Computed values

When the gas-phase protolysis Ni(dmap)2 + N2H4 → Ni(NH2NH)(dmap) + Hdmap (Hdmap: 1-dimethylamino-2-propanol, dmap: 1-dimethylamino-2-propoxide) is calculated with ωB97X-D3(BJ) (ωB97X-V for some structures), the entropy change of the reaction at 298 K and 1 bar is 43.7 J/(mol K) and the ΔZPVE from reactants to products is -3.4 kJ/mol.

We ran ωB97X-D3(BJ) on the gas-phase reaction MoO2Cl2 + HBr → MoO2BrCl + HCl and found that its entropy change of the reaction at 298 K and 1 bar is 4.8 J/(mol K) and its ΔZPVE from reactants to products is 0.7 kJ/mol.

When the gas-phase ligand exchange TiHF3 + AlH3 → TiH2F2 + AlH2F is calculated with ωB97X-D3(BJ), the entropy change of the reaction at 298 K and 1 bar is 16.9 J/(mol K) and the ΔZPVE from reactants to products is 0.5 kJ/mol.

When the gas-phase protolysis BCl3 + (CH3)3CNH2 → BCl2NHC(CH3)3 + HCl is calculated with ωB97X-D3(BJ), the entropy change of the reaction at 298 K and 1 bar is -23.0 J/(mol K) and the ΔZPVE from reactants to products is -7.5 kJ/mol.

When the metathesis reaction Sn(CH3)Cl3 + Al(CH3)3 → Sn(CH3)2Cl2 + Al(CH3)2Cl in the gas phase is calculated with ωB97X-D3(BJ), the entropy change of the reaction at 298 K and 1 bar is 8.8 J/(mol K) and the ΔZPVE from reactants to products is 4.1 kJ/mol.

We ran ωB97X-D3(BJ) on the gas-phase reaction Nb(OH)2Cl3 + H2O → Nb(OH)3Cl2 + HCl and found that its entropy change of the reaction at 298 K and 1 bar is 6.1 J/(mol K) and its ΔZPVE from reactants to products is -6.8 kJ/mol.

We ran ωB97X-D3(BJ) on the gas-phase reaction between In(CH3)3 and CF3 yielding In(CH2)(CH3)2 and CHF3 by abstraction and found that its entropy change of the reaction at 298 K and 1 bar is 0.7 J/(mol K) and its ΔZPVE from reactants to products is 1.3 kJ/mol.

When the gas-phase silylation Hf(N(CH3)2)3Cp + Si2H6 → Hf(N(CH3)2)2(SiH3)Cp + SiH3N(CH3)2 is calculated with ωB97X-D3(BJ), the entropy change of the reaction at 298 K and 1 bar is 20.3 J/(mol K) and the ΔZPVE from reactants to products is 3.9 kJ/mol.

We ran ωB97X-D3(BJ) on the gas-phase protolysis In(CH3)3 + (CH3)2NNH2 → In(CH3N(CH3)NH)(CH3)2 + CH4 and found that its entropy change of the reaction at 298 K and 1 bar is -44.5 J/(mol K) and its ΔZPVE from reactants to products is -3.2 kJ/mol.

When the gas-phase ligand exchange Ti(N(CH3)2)4 + SiH2I2 → Ti(N(CH3)2)3I + SiH2IN(CH3)2 is calculated with ωB97X-D3(BJ), the entropy change of the reaction at 298 K and 1 bar is -5.5 J/(mol K) and the ΔZPVE from reactants to products is 7.3 kJ/mol.

We ran ωB97X-D3(BJ) on the gas-phase reaction Al(OH)2Cl + H2O → Al(OH)3 + HCl and found that its entropy change of the reaction at 298 K and 1 bar is -16.1 J/(mol K) and its ΔZPVE from reactants to products is -6.2 kJ/mol.

When gas-phase silyl group transfer between WOF4 and SiH2Cl2 producing WO(SiHCl2)F3 and HF is calculated with ωB97X-D3(BJ), the entropy change of the reaction at 298 K and 1 bar is -2.8 J/(mol K) and the ΔZPVE from reactants to products is -2.3 kJ/mol.